Relaxed structures from a DFT study of Li on Zn's site in Zn2SnO4 (P4122)

They can include metastable forms and reference structures, such as a clean host or a free molecule. Learned potentials proposed many of the starting structures, and made any amorphous part.

A periodic cell (LiO64Sn16Zn31, charge -1), relaxed in r2SCAN:
112
Lattice="6.133 6.133 -8.6148 6.133 -6.133 -8.6148 -6.133 6.133 -8.6148" pbc="T T T"
Zn 4.812 6.144 -23.742
O 4.553 3.203 -21.617
O 4.568 6.072 -21.599
O 7.709 3.205 -21.456
Zn 6.129 4.76 -21.538
O 2.916 4.558 -19.469
Sn 7.564 3.065 -19.382
O 6.187 4.566 -19.433
O 2.922 1.583 -19.298
O 6.19 1.566 -19.338
O 9.057 1.578 -19.316
O 2.933 7.711 -19.307
Zn 4.559 4.561 -18.307
O 1.562 0.049 -17.291
O 7.705 0.074 -17.288
O 7.713 2.919 -17.316
O 1.596 2.953 -17.315
O 1.564 6.198 -17.282
O 1.575 9.059 -17.316
O 10.702 0.05 -17.17
O 4.561 0.073 -17.175
Li 0.007 1.359 -17.217
Sn 3.018 1.428 -17.22
Zn 6.134 1.383 -17.231
Sn 9.248 1.431 -17.243
O 4.565 6.19 -17.18
Sn 3.065 7.568 -17.235
O 4.552 2.918 -17.147
Zn 1.557 4.564 -16.166
O 9.342 1.582 -15.165
O 3.203 7.713 -15.162
Zn 4.751 0.003 -15.083
O -0.054 1.569 -15.104
O 3.209 1.578 -15.147
O 6.075 1.566 -15.125
Sn -1.406 3.054 -15.1
Sn 4.701 3.065 -15.08
Zn -1.383 6.127 -15.077
Zn 4.755 6.131 -15.08
O -0.063 7.695 -15.129
Sn -1.435 9.2 -15.073
O 3.204 -1.578 -14.996
O 6.076 -1.561 -15.031
O 9.337 -1.586 -14.992
O -0.052 4.58 -15.021
O 3.207 4.558 -14.994
O 6.077 4.567 -15.029
O -0.047 10.683 -15.015
Zn 1.541 1.558 -14.006
Zn 7.708 1.559 -14.015
Zn 1.553 7.691 -13.999
O 4.551 -2.924 -13.012
O 4.568 -0.058 -12.978
O -1.575 3.215 -13.012
O 4.554 3.205 -13.008
O -1.567 6.081 -12.972
O 4.564 6.074 -12.985
Sn 3.065 -1.43 -12.926
Zn 6.136 -1.378 -12.923
Sn 9.198 -1.429 -12.924
O 1.567 -0.058 -12.863
O 7.698 -0.052 -12.875
Sn 3.066 4.702 -12.922
Zn -0.005 4.755 -12.925
Zn 6.134 4.759 -12.924
O 1.563 6.075 -12.869
O 7.705 -2.918 -12.836
O 1.579 3.209 -12.837
O 7.711 3.203 -12.845
Zn -1.555 1.561 -11.87
Zn 4.577 1.558 -11.848
Zn -1.576 7.692 -11.832
O 2.924 -1.573 -10.855
O -3.206 4.547 -10.853
O 2.927 4.555 -10.851
O 6.186 -4.564 -10.751
O 6.183 -1.553 -10.826
Zn 1.375 -0.001 -10.769
Zn 7.514 -0.006 -10.769
Sn 1.429 3.071 -10.769
Sn 7.567 3.067 -10.774
O 6.177 4.547 -10.832
O 0.055 4.572 -10.817
Zn 1.38 6.137 -10.765
Sn 7.535 -3.08 -10.748
O 0.057 1.567 -10.718
O 2.927 1.581 -10.686
O 6.194 1.562 -10.719
Zn 4.574 -1.568 -9.683
Zn -1.57 4.593 -9.689
Zn 4.576 4.601 -9.673
O 1.565 0.058 -8.668
O 1.576 2.93 -8.698
O 4.566 0.065 -8.565
Zn -0.002 1.376 -8.617
Sn 3.065 1.435 -8.612
Zn 6.131 1.381 -8.616
O 4.53 -3.175 -8.532
O -1.578 2.93 -8.537
O 4.555 2.926 -8.532
Zn -4.579 4.6 -7.56
Zn 1.572 -1.571 -7.541
Zn 1.568 4.594 -7.545
O -0.06 1.567 -6.515
O 3.198 1.578 -6.54
Sn -1.432 3.071 -6.466
O 3.213 -1.574 -6.376
Zn 1.552 1.561 -5.363
Sn 3.066 -1.428 -4.306
O 1.562 -0.062 -4.247
Zn -1.543 1.558 -3.229
Zn 1.313 0.01 -2.103

A periodic cell (LiO64Sn16Zn31, charge +1), relaxed in r2SCAN with forces of up to 0.30 eV/Å left:
112
Lattice="6.133 6.133 -8.6148 6.133 -6.133 -8.6148 -6.133 6.133 -8.6148" pbc="T T T"
O 6.036 4.64 -23.676
Zn 4.813 6.231 -23.502
O 4.539 3.215 -21.617
O 7.671 3.229 -21.467
Sn 3.064 4.696 -21.519
Zn 6.136 4.762 -21.526
O 4.56 6.075 -21.509
O 8.959 1.621 -19.357
Sn 7.498 3.098 -19.389
O 2.954 4.577 -19.438
O 6.167 4.607 -19.426
O 2.837 1.545 -19.286
O 6.145 1.575 -19.318
Sn 1.522 3.137 -19.275
O 2.944 7.678 -19.293
Zn 4.595 4.583 -18.255
O 1.584 0.044 -17.265
O 7.847 0.079 -17.299
Sn 9.266 1.546 -17.314
O 1.581 2.907 -17.276
O 7.705 2.944 -17.32
O 1.559 6.182 -17.294
O 1.572 9.049 -17.322
O 4.608 0.048 -17.169
Sn 3.07 1.385 -17.188
Zn 6.175 1.354 -17.224
O 4.546 2.904 -17.15
O 4.574 6.199 -17.153
Zn 0.007 7.532 -17.226
Sn 3.062 7.557 -17.215
Li 0.176 1.437 -17.022
Zn 1.556 4.585 -16.143
O 9.427 1.506 -15.233
Zn 4.782 -0.014 -15.056
O 6.109 1.545 -15.144
O -0.053 1.589 -15.087
O 3.233 1.552 -15.13
Sn 4.723 3.047 -15.083
Sn -1.398 3.099 -15.09
Zn 4.769 6.122 -15.085
Zn -1.391 6.167 -15.069
O -0.073 7.743 -15.138
O 3.198 7.712 -15.148
Sn -1.441 9.244 -15.086
O 3.213 -1.589 -14.984
O 9.357 -1.513 -14.985
O 3.21 4.528 -15.019
O -0.055 4.616 -15.017
O 6.088 4.556 -15.023
Zn 7.733 1.524 -14.033
Zn 1.568 1.56 -13.986
Zn 1.54 7.701 -14.004
O 4.548 -2.957 -12.992
O 4.586 -0.091 -12.956
O -1.576 3.22 -13.014
O 4.551 3.191 -13.017
Sn 3.043 4.681 -12.963
O 4.555 6.042 -13.015
O -1.59 6.093 -12.976
Sn 3.06 -1.435 -12.918
Zn 6.133 -1.424 -12.903
O 1.565 -0.056 -12.865
O 7.695 -0.08 -12.86
O 7.749 3.164 -12.87
Zn 6.138 4.734 -12.939
Zn -0.016 4.776 -12.914
O 1.563 6.082 -12.882
O 1.559 3.209 -12.844
O 7.691 -2.967 -12.746
Zn 4.574 1.547 -11.857
Zn 4.39 7.644 -11.935
Zn -1.541 1.6 -11.823
Zn -1.59 7.691 -11.845
O 2.906 -1.57 -10.853
O 6.229 4.487 -10.885
O 2.926 4.565 -10.886
O 6.177 -1.647 -10.795
Zn 1.39 0.023 -10.767
Zn 7.497 0 -10.767
Sn 7.601 3.013 -10.797
Sn 1.431 3.085 -10.771
O -3.195 4.527 -10.848
O 0.065 4.593 -10.817
Zn 1.373 6.156 -10.782
O 6.191 1.539 -10.72
O 0.067 1.584 -10.703
O 2.932 1.6 -10.685
Zn 4.601 4.482 -9.849
Zn 4.535 -1.511 -9.677
Zn -1.553 4.565 -9.686
O 4.867 6.49 -9.298
O 1.57 0.079 -8.666
O 1.575 2.96 -8.698
O 4.564 0.106 -8.557
Zn 0.003 1.394 -8.61
Sn 3.056 1.468 -8.612
O 4.545 -3.118 -8.522
O -1.578 2.92 -8.528
O 4.536 2.993 -8.543
Zn 1.567 -1.54 -7.544
Zn -4.569 4.573 -7.546
Zn 1.572 4.603 -7.539
O -0.05 1.563 -6.5
O 3.195 1.623 -6.539
Sn -1.428 3.059 -6.462
O 3.201 -1.569 -6.37
O -0.037 4.551 -6.391
Zn 1.554 1.541 -5.36
Sn 3.055 -1.427 -4.301
O 1.539 -0.045 -4.178
Zn 1.356 -0.072 -2.048
O -0.469 1.098 -1.769

A periodic cell (LiO64Sn16Zn31, atomic moments summing to 0.9 μB), relaxed in r2SCAN with forces of up to 0.11 eV/Å left:
112
Lattice="6.133 6.133 -8.6148 6.133 -6.133 -8.6148 -6.133 6.133 -8.6148" pbc="T T T"
Zn 4.799 6.144 -23.739
O 6.085 4.558 -23.628
O 4.555 3.208 -21.617
O 4.575 6.074 -21.613
O 7.706 3.202 -21.456
Zn 6.131 4.748 -21.537
O 2.919 4.561 -19.47
Sn 7.567 3.065 -19.381
O 6.186 4.57 -19.443
O 2.922 1.579 -19.299
O 6.192 1.567 -19.333
O 9.061 1.571 -19.317
O 2.935 7.713 -19.309
Zn 4.561 4.564 -18.308
O 7.704 0.073 -17.292
O 7.711 2.921 -17.317
O 1.597 2.952 -17.314
O 1.564 6.197 -17.287
O 1.575 9.059 -17.317
O 10.708 0.048 -17.159
O 4.561 0.073 -17.171
Li 0.004 1.36 -17.222
Sn 3.021 1.434 -17.22
Zn 6.133 1.39 -17.231
Sn 9.245 1.435 -17.243
O 4.567 6.188 -17.176
Sn 3.067 7.567 -17.236
O 4.553 2.921 -17.147
Zn 1.559 4.566 -16.166
O 9.341 1.58 -15.164
O 3.203 7.711 -15.162
Zn 4.744 0.005 -15.085
O -0.059 1.564 -15.103
O 3.203 1.57 -15.146
O 6.073 1.567 -15.129
Sn -1.41 3.057 -15.101
Sn 4.696 3.064 -15.082
Zn -1.386 6.129 -15.077
Zn 4.749 6.133 -15.081
O -0.064 7.696 -15.13
Sn -1.436 9.2 -15.074
O 3.202 -1.578 -14.998
O 6.073 -1.556 -15.027
O 9.341 -1.574 -14.995
O -0.05 4.58 -15.015
O 3.207 4.558 -14.993
O 6.078 4.569 -15.019
Zn 1.535 1.555 -14.001
Zn 7.702 1.559 -14.014
Zn 1.552 7.686 -14
O 4.552 -2.925 -13.014
O 4.57 -0.061 -12.984
O -1.573 3.217 -13.009
O 4.557 3.203 -13.007
O -1.566 6.082 -12.974
O 4.566 6.071 -12.985
Sn 3.063 -1.434 -12.925
Zn 6.137 -1.385 -12.923
Sn 9.196 -1.427 -12.924
O 1.564 -0.062 -12.863
O 7.697 -0.052 -12.873
Zn -0.006 4.748 -12.925
Sn 3.067 4.7 -12.922
Zn 6.133 4.748 -12.926
O 1.56 6.071 -12.863
O 7.704 -2.915 -12.839
O 1.579 3.207 -12.834
O 7.709 3.208 -12.845
Zn -1.551 1.561 -11.869
Zn 4.579 1.554 -11.848
Zn -1.571 7.692 -11.833
O 2.924 -1.574 -10.854
O -3.21 4.559 -10.852
O 6.181 -1.553 -10.832
Zn 1.382 0 -10.767
Zn 7.517 -0.004 -10.77
Sn 1.431 3.068 -10.764
Sn 7.568 3.067 -10.774
O 0.058 4.576 -10.821
O 2.929 4.555 -10.85
O 6.179 4.557 -10.834
Zn 1.387 6.138 -10.763
O 6.19 -4.569 -10.748
Sn 7.538 -3.077 -10.747
O 0.058 1.565 -10.718
O 2.928 1.578 -10.686
O 6.195 1.563 -10.718
Zn 4.572 -1.566 -9.682
Zn -1.567 4.593 -9.689
Zn 4.575 4.596 -9.672
O 1.563 0.056 -8.671
O 1.575 2.932 -8.694
O -4.576 6.181 -8.687
O 4.566 0.065 -8.56
Zn -0.001 1.378 -8.617
Sn 3.063 1.434 -8.613
Zn 6.132 1.383 -8.616
O 4.532 -3.178 -8.533
O -1.577 2.931 -8.539
O 4.556 2.926 -8.531
Zn -4.577 4.596 -7.561
Zn 1.57 -1.57 -7.54
Zn 1.565 4.594 -7.544
O -0.06 1.566 -6.515
O 3.196 1.581 -6.539
Sn -1.432 3.069 -6.469
O 3.211 -1.571 -6.376
Zn 1.549 1.561 -5.364
Sn 3.067 -1.426 -4.308
O 1.556 -0.06 -4.234
Zn -1.538 1.556 -3.233
Zn 1.328 0.012 -2.106

A periodic cell (LiO64Sn16Zn31, charge -1), relaxed in r2SCAN:
112
Lattice="6.133 6.133 -8.6148 6.133 -6.133 -8.6148 -6.133 6.133 -8.6148" pbc="T T T"
Zn 4.782 6.151 -23.685
O 4.552 3.201 -21.619
O 4.56 6.072 -21.585
O 7.715 3.19 -21.455
Sn 3.068 4.698 -21.536
Zn 6.153 4.789 -21.543
O 2.926 4.555 -19.465
Sn 7.563 3.068 -19.388
O 6.186 4.562 -19.43
O 2.929 1.576 -19.293
O 6.192 1.563 -19.332
O 9.057 1.574 -19.3
O 2.929 7.71 -19.3
Zn 4.579 4.574 -18.305
O 1.572 0.052 -17.294
O 7.697 0.059 -17.283
O 1.585 2.936 -17.312
O 7.706 2.925 -17.315
O 1.565 6.191 -17.28
O 1.577 9.062 -17.311
O 4.573 0.055 -17.191
O 10.694 0.054 -17.182
Zn 0.007 1.376 -17.198
Sn 3.069 1.433 -17.207
Zn 6.132 1.379 -17.23
Sn 9.2 1.431 -17.228
O 4.568 2.935 -17.161
O 4.567 6.194 -17.176
Sn 3.066 7.565 -17.228
Zn 7.69 4.57 -16.159
Zn 1.56 4.569 -16.141
O -0.081 1.563 -15.158
O 3.253 1.568 -15.173
O 9.322 1.581 -15.16
O 3.203 7.711 -15.158
Zn 4.736 0.018 -15.072
O 6.092 1.568 -15.132
Sn -1.414 3.048 -15.076
Sn 4.693 3.053 -15.078
Zn -1.381 6.128 -15.077
Zn 4.75 6.127 -15.073
O -0.063 7.697 -15.131
Sn -1.434 9.2 -15.074
O 3.203 -1.583 -14.995
O 6.069 -1.559 -15.024
O 9.335 -1.58 -14.992
O -0.065 4.579 -15.032
O 3.214 4.566 -14.996
O 6.072 4.563 -15.025
O -0.061 10.694 -15.026
Li 1.553 1.558 -14.001
Zn 7.692 1.553 -14.001
Zn 1.554 7.691 -13.995
O 4.549 -2.924 -13.002
O 4.58 -0.064 -12.966
O -1.583 3.201 -13.003
O 4.567 3.213 -13.002
O -1.561 6.067 -12.974
O 4.561 6.071 -12.972
Sn 3.05 -1.412 -12.92
Zn 6.128 -1.381 -12.92
O 7.698 -0.063 -12.865
Sn -3.062 4.694 -12.926
Zn 0.018 4.733 -12.926
Sn 3.051 4.69 -12.919
Zn 6.127 4.749 -12.923
O 1.567 6.09 -12.867
O 7.708 -2.933 -12.837
O 1.567 -0.077 -12.837
O 1.569 3.248 -12.825
O 7.711 3.202 -12.839
Zn 4.569 1.561 -11.857
Zn -1.547 1.558 -11.849
Zn -1.555 7.685 -11.842
Zn 4.57 7.69 -11.841
O -3.205 4.551 -10.853
Sn 7.566 -3.071 -10.761
O 2.939 -1.596 -10.843
O 6.195 -1.567 -10.817
Zn 1.377 0.007 -10.797
Zn 7.51 -0.003 -10.767
Sn 1.433 3.069 -10.792
Sn 7.565 3.065 -10.769
O 0.055 4.573 -10.808
O 2.936 4.567 -10.836
O 6.195 4.567 -10.82
Zn 1.378 6.131 -10.77
O 6.189 -4.569 -10.707
O 0.052 1.572 -10.702
O 2.936 1.587 -10.684
O 6.191 1.564 -10.717
Zn 4.572 -1.561 -9.691
Zn -1.556 4.577 -9.691
Zn 4.574 4.579 -9.69
O 1.565 0.057 -8.675
O 1.577 2.93 -8.705
O 4.566 0.062 -8.564
Zn 0.001 1.381 -8.619
Sn 3.063 1.433 -8.62
Zn 6.131 1.378 -8.614
O 4.537 -3.194 -8.539
O -1.581 2.928 -8.529
O 4.556 2.926 -8.531
Zn -4.575 4.585 -7.534
Zn 1.553 4.578 -7.543
O -0.063 1.565 -6.513
O 3.2 1.576 -6.545
Sn -1.437 3.071 -6.457
O 3.209 -1.585 -6.382
Zn 1.554 1.553 -5.383
O 1.566 -0.064 -4.253
Zn 1.38 0.001 -2.148

A periodic cell (LiO64Sn16Zn31, charge +1), relaxed in r2SCAN with forces of up to 0.19 eV/Å left:
112
Lattice="6.133 6.133 -8.6148 6.133 -6.133 -8.6148 -6.133 6.133 -8.6148" pbc="T T T"
Zn 4.76 6.16 -23.679
O 6.072 4.573 -23.588
O 4.525 3.171 -21.619
O 4.603 6.031 -21.569
O 7.695 3.394 -21.517
Zn 6.012 4.598 -21.5
Zn 4.565 7.686 -20.476
O 6.188 1.633 -19.353
Sn 7.598 3.105 -19.428
O 2.947 4.52 -19.445
O 6.184 4.585 -19.449
O 9.056 1.645 -19.322
O 2.931 7.692 -19.291
O 2.929 1.544 -19.249
Zn 4.547 4.531 -18.258
O 7.668 2.977 -17.353
O 7.655 0.095 -17.293
Zn 6.106 1.443 -17.257
O 1.595 2.875 -17.253
O 1.572 6.164 -17.271
O 1.586 9.032 -17.289
O 4.58 0.046 -17.162
O 10.644 0.07 -17.181
Sn 3.021 1.332 -17.186
Sn 9.163 1.459 -17.236
O 4.58 6.152 -17.158
Zn 0.009 7.496 -17.212
Sn 3.073 7.533 -17.225
O 4.461 2.846 -17.004
Zn 1.536 4.56 -16.136
Zn 7.679 4.568 -16.113
Zn 1.553 10.679 -16.116
O -0.181 1.609 -15.204
O 9.265 1.608 -15.173
O 3.219 7.662 -15.152
Zn 4.944 -0.078 -15.121
O 6.073 1.571 -15.111
Sn -1.503 3.102 -15.102
Zn -1.396 6.149 -15.06
Zn 4.757 6.102 -15.064
O -0.067 7.72 -15.123
Sn -1.449 9.213 -15.091
O 9.34 -1.564 -14.983
Sn 4.712 3.051 -14.966
O 3.181 4.471 -14.952
O 6.066 4.548 -14.982
O -0.091 4.58 -15.029
O 3.168 1.217 -14.935
Li 1.257 2.042 -14.13
Zn 7.696 1.559 -13.957
Zn 1.562 7.725 -14.026
O 2.241 0.513 -13.943
Sn 3.139 -1.338 -13.055
O 4.544 -2.925 -13.006
O 4.707 -0.084 -12.958
O -1.611 3.193 -13.011
O -1.576 6.064 -12.961
O 4.564 6.074 -12.963
Zn 6.172 -1.458 -12.89
Sn 9.187 -1.448 -12.911
O 4.527 3.202 -12.943
Sn -3.072 4.685 -12.891
Sn 3.034 4.74 -12.885
Zn -0.005 4.775 -12.921
Zn 6.13 4.764 -12.877
O 7.717 -2.953 -12.8
O 7.713 -0.07 -12.843
O 7.691 3.203 -12.808
O 1.519 3.343 -12.809
O 1.562 6.16 -12.848
Zn 4.572 1.535 -11.823
Zn -1.587 7.661 -11.831
O 2.862 -1.406 -10.982
O 6.211 -1.592 -10.786
Zn 7.503 -0.008 -10.756
O 0.093 1.515 -10.77
Sn 1.42 3.074 -10.792
O -3.217 4.54 -10.822
O 0.031 4.569 -10.788
O 2.906 4.586 -10.82
O 6.182 4.552 -10.799
Zn 1.323 6.143 -10.759
O 6.19 -4.57 -10.681
Sn 7.586 -3.089 -10.719
O 2.893 1.546 -10.7
O 6.189 1.551 -10.688
Sn 7.558 3.052 -10.74
Zn 1.35 -0.024 -10.596
Zn 4.565 -1.518 -9.716
Zn -1.572 4.535 -9.67
Zn 4.554 4.596 -9.691
O 1.567 2.921 -8.718
Zn 6.085 -4.76 -8.596
O 4.459 -3.141 -8.569
O 1.564 0.068 -8.606
O 4.552 0.075 -8.567
Zn -0.004 1.387 -8.6
Sn 3.067 1.455 -8.616
O -4.615 6.141 -8.65
O -1.544 2.865 -8.538
O 4.548 2.943 -8.536
Zn 1.594 4.582 -7.578
O -0.036 1.514 -6.49
O 3.207 1.591 -6.548
Sn -1.397 3.001 -6.457
O -2.856 4.462 -6.459
O 3.174 -1.543 -6.353
O 0.007 4.485 -6.404
Zn 1.582 1.538 -5.363
O 1.569 -0.064 -4.218
Zn -1.543 1.569 -3.222
Zn 1.352 -0.019 -2.137

A periodic cell (LiO64Sn16Zn31, atomic moments summing to 0.9 μB), relaxed in r2SCAN with forces of up to 0.12 eV/Å left:
112
Lattice="6.133 6.133 -8.6148 6.133 -6.133 -8.6148 -6.133 6.133 -8.6148" pbc="T T T"
Zn 4.768 6.142 -23.684
O 6.073 4.56 -23.631
O 4.558 3.205 -21.615
O 4.562 6.071 -21.592
O 7.711 3.186 -21.45
Zn 6.141 4.76 -21.539
O 2.927 4.555 -19.465
Sn 7.565 3.063 -19.383
O 6.19 4.56 -19.429
O 2.926 1.572 -19.295
O 6.191 1.557 -19.322
O 9.058 1.571 -19.296
O 2.929 7.706 -19.3
Zn 4.581 4.577 -18.303
O 1.561 0.056 -17.294
O 7.693 0.056 -17.285
O 1.577 2.931 -17.311
O 7.706 2.921 -17.311
O 1.562 6.188 -17.284
O 1.575 9.06 -17.31
O 4.572 0.052 -17.186
O 10.697 0.052 -17.179
Zn 0 1.389 -17.208
Sn 3.068 1.433 -17.207
Zn 6.129 1.38 -17.226
Sn 9.199 1.427 -17.226
O 4.566 2.934 -17.161
O 4.568 6.194 -17.173
Sn 3.065 7.564 -17.228
Zn 7.687 4.566 -16.157
Zn 1.557 4.571 -16.141
O -0.083 1.551 -15.171
O 3.25 1.562 -15.169
O 9.322 1.576 -15.158
O 3.202 7.708 -15.158
Zn 4.726 0.015 -15.071
O 6.089 1.562 -15.137
Sn -1.422 3.048 -15.077
Sn 4.69 3.053 -15.079
Zn -1.383 6.125 -15.078
Zn 4.745 6.125 -15.073
O -0.064 7.693 -15.132
Sn -1.435 9.196 -15.075
O 3.197 -1.583 -14.992
O 6.064 -1.559 -15.02
O 9.336 -1.58 -14.992
O -0.066 4.572 -15.024
O 3.21 4.564 -14.996
O 6.072 4.563 -15.022
Li 1.551 1.556 -14
Zn 7.689 1.552 -14
Zn 1.553 7.687 -13.997
O 4.549 -2.928 -13.001
O 4.572 -0.068 -12.969
O -1.58 3.196 -13.003
O 4.566 3.21 -13
O -1.558 6.062 -12.973
O 4.565 6.071 -12.974
Sn 3.048 -1.425 -12.919
Zn 6.125 -1.386 -12.92
Sn 9.197 -1.433 -12.92
O 7.693 -0.063 -12.862
Zn 0.016 4.726 -12.924
Sn 3.053 4.693 -12.919
Zn 6.125 4.74 -12.924
O 1.562 6.088 -12.861
O 7.708 -2.934 -12.839
O 1.548 -0.085 -12.822
O 1.563 3.248 -12.826
O 7.708 3.2 -12.839
Zn 4.573 1.556 -11.855
Zn -1.546 1.552 -11.844
Zn -1.555 7.679 -11.837
Zn 4.569 7.686 -11.839
O -3.206 4.553 -10.853
Sn 7.568 -3.07 -10.762
O 2.936 -1.591 -10.841
O 6.195 -1.569 -10.821
Zn 1.391 -0.002 -10.786
Zn 7.512 -0.004 -10.766
Sn 1.435 3.067 -10.788
Sn 7.566 3.062 -10.768
O 0.054 4.571 -10.812
O 2.936 4.564 -10.837
O 6.196 4.567 -10.823
Zn 1.382 6.127 -10.769
O 6.19 -4.575 -10.697
O 0.058 1.561 -10.7
O 2.932 1.573 -10.687
O 6.19 1.561 -10.714
Zn 4.576 -1.56 -9.691
Zn -1.556 4.574 -9.691
Zn 4.577 4.577 -9.693
O 1.56 0.053 -8.683
O 1.575 2.926 -8.702
O 4.565 0.059 -8.561
Zn -0.003 1.389 -8.616
Sn 3.063 1.432 -8.619
Zn 6.13 1.379 -8.614
O 4.544 -3.201 -8.542
O -1.579 2.926 -8.529
O 4.555 2.924 -8.531
Zn -4.579 4.582 -7.537
Zn 1.547 4.576 -7.541
O -0.061 1.562 -6.521
O 3.199 1.573 -6.542
Sn -1.442 3.067 -6.457
O 3.206 -1.585 -6.381
Zn 1.55 1.55 -5.384
Sn 3.068 -1.445 -4.311
O 1.562 -0.065 -4.25
Zn 1.389 -0.005 -2.15
